HSE06 with spin–orbit coupling run on Ti3Sn2O10 (Cmm2), hole-type charge carriers finished: thermoelectric power (TEP) at 300 K with doping of 1e+18 per cubic centimetre = 560 μV/K, thermoelectric power (TEP) at 300 K with doping of 1e+19 per cubic centimetre = 363 μV/K, thermoelectric power (TEP) at 300 K with doping of 1e+20 per cubic centimetre = 175 μV/K, thermoelectric power (TEP) at 300 K with doping of 1e+21 per cubic centimetre = 51 μV/K
HSE06 with spin–orbit coupling run on Sb3AsS6 (Pmc21), electrons in the conduction band finished: thermoelectric power (TEP) at 300 K with doping of 1e+18 per cubic centimetre = -439 μV/K, thermoelectric power (TEP) at 300 K with doping of 1e+19 per cubic centimetre = -245 μV/K, thermoelectric power (TEP) at 300 K with doping of 1e+20 per cubic centimetre = -87 μV/K, thermoelectric power (TEP) at 300 K with doping of 1e+21 per cubic centimetre = -22 μV/K
r2SCAN with spin–orbit coupling run on Al2SeS2 (I41md), hole-type charge carriers finished: thermoelectric power (TEP) at 300 K with doping of 1e+18 per cubic centimetre = 701 μV/K, thermoelectric power (TEP) at 300 K with doping of 1e+19 per cubic centimetre = 503 μV/K, thermoelectric power (TEP) at 300 K with doping of 1e+20 per cubic centimetre = 306 μV/K, thermoelectric power (TEP) at 300 K with doping of 1e+21 per cubic centimetre = 121 μV/K
r2SCAN with spin–orbit coupling run on Sr3(BO3)P (P63/mmc), electrons in the conduction band finished: thermoelectric power (TEP) at 300 K with doping of 1e+18 per cubic centimetre = -389 μV/K, thermoelectric power (TEP) at 300 K with doping of 1e+19 per cubic centimetre = -219 μV/K, thermoelectric power (TEP) at 300 K with doping of 1e+20 per cubic centimetre = -146 μV/K, thermoelectric power (TEP) at 300 K with doping of 1e+21 per cubic centimetre = -77 μV/K
r2SCAN with spin–orbit coupling run on ordered BaZr0.25Ti0.75O3 (I4mm), hole-type charge carriers finished: thermoelectric power (TEP) at 300 K with doping of 1e+18 per cubic centimetre = 642 μV/K, thermoelectric power (TEP) at 300 K with doping of 1e+19 per cubic centimetre = 444 μV/K, thermoelectric power (TEP) at 300 K with doping of 1e+20 per cubic centimetre = 252 μV/K, thermoelectric power (TEP) at 300 K with doping of 1e+21 per cubic centimetre = 84 μV/K
HSE06 with spin–orbit coupling run on CdAlCl4 (P-1), electrons in the conduction band finished: thermoelectric power (TEP) at 300 K with doping of 1e+18 per cubic centimetre = -456 μV/K, thermoelectric power (TEP) at 300 K with doping of 1e+19 per cubic centimetre = -262 μV/K, thermoelectric power (TEP) at 300 K with doping of 1e+20 per cubic centimetre = -100 μV/K, thermoelectric power (TEP) at 300 K with doping of 1e+21 per cubic centimetre = -21 μV/K
r2SCAN with spin–orbit coupling run on CuInTe2 (I-42d), holes (remark: The undoped crystal's own electrons and holes change the coefficient by 10 μV/K or more up to 10¹⁸ per cm³ at 600 K and up to 10¹⁹ at 900 K, and the second set's often at heavier doping and lower temperature too. Those values, of which some even have their sign reversed, hang on the gap, and on giving electrons and holes the same relaxation time. r2SCAN usually makes a gap too narrow. HSE06 gives these bands a gap of 0.80 eV) finished: thermoelectric power (TEP) at 300 K with doping of 1e+18 per cubic centimetre = 439 μV/K, thermoelectric power (TEP) at 300 K with doping of 1e+19 per cubic centimetre = 248 μV/K, thermoelectric power (TEP) at 300 K with doping of 1e+20 per cubic centimetre = 93 μV/K, thermoelectric power (TEP) at 300 K with doping of 1e+21 per cubic centimetre = 34 μV/K
r2SCAN with spin–orbit coupling run on trigonal barium disilicide, electrons in the conduction band (remark: The undoped crystal's own electrons and holes change the coefficient by 10 μV/K or more up to 10²¹ per cm³ at 300 K, up to 10²¹ at 600 K and up to 10²¹ at 900 K, and the second set's often at heavier doping and lower temperature too. Those values hang on the overlap, and on giving electrons and holes the same relaxation time. r2SCAN can close a real gap. HSE06 gives these bands no gap) finished: thermoelectric power (TEP) at 300 K with doping of 1e+18 per cubic centimetre = -1 μV/K, thermoelectric power (TEP) at 300 K with doping of 1e+19 per cubic centimetre = -1 μV/K, thermoelectric power (TEP) at 300 K with doping of 1e+20 per cubic centimetre = -1 μV/K, thermoelectric power (TEP) at 300 K with doping of 1e+21 per cubic centimetre = -3 μV/K
r2SCAN with spin–orbit coupling run on boron suboxide (R-3m), hole-type charge carriers finished: thermoelectric power (TEP) at 300 K with doping of 1e+18 per cubic centimetre = 525 μV/K, thermoelectric power (TEP) at 300 K with doping of 1e+19 per cubic centimetre = 331 μV/K, thermoelectric power (TEP) at 300 K with doping of 1e+20 per cubic centimetre = 156 μV/K, thermoelectric power (TEP) at 300 K with doping of 1e+21 per cubic centimetre = 52 μV/K
r2SCAN with spin–orbit coupling run on BaYCuTeSe2 (Cmcm), hole-type charge carriers (remark: The undoped crystal's own electrons and holes change the coefficient by 10 μV/K or more up to 10¹⁸ per cm³ at 900 K, and the second set's often at heavier doping and lower temperature too. Those values hang on the gap, and on giving electrons and holes the same relaxation time. r2SCAN usually makes a gap too narrow. HSE06 gives these bands a gap of 1.32 eV) finished: thermoelectric power (TEP) at 300 K with doping of 1e+18 per cubic centimetre = 439 μV/K, thermoelectric power (TEP) at 300 K with doping of 1e+19 per cubic centimetre = 248 μV/K, thermoelectric power (TEP) at 300 K with doping of 1e+20 per cubic centimetre = 100 μV/K, thermoelectric power (TEP) at 300 K with doping of 1e+21 per cubic centimetre = 31 μV/K
HSE06 with spin–orbit coupling run on Sr6ScAl(BO3)6 (R-3), hole-type charge carriers (remark: The holes are so heavy that they may hop rather than move in bands, which the calculation assumes) finished: thermoelectric power (TEP) at 300 K with doping of 1e+18 per cubic centimetre = 791 μV/K, thermoelectric power (TEP) at 300 K with doping of 1e+19 per cubic centimetre = 592 μV/K, thermoelectric power (TEP) at 300 K with doping of 1e+20 per cubic centimetre = 394 μV/K, thermoelectric power (TEP) at 300 K with doping of 1e+21 per cubic centimetre = 196 μV/K
r2SCAN with spin–orbit coupling run on Na2UW2O10 (P-1), electrons in the conduction band (remark: The electrons are so heavy that they may hop rather than move in bands, which the calculation assumes) finished: thermoelectric power (TEP) at 300 K with doping of 1e+18 per cubic centimetre = -746 μV/K, thermoelectric power (TEP) at 300 K with doping of 1e+19 per cubic centimetre = -547 μV/K, thermoelectric power (TEP) at 300 K with doping of 1e+20 per cubic centimetre = -347 μV/K, thermoelectric power (TEP) at 300 K with doping of 1e+21 per cubic centimetre = -136 μV/K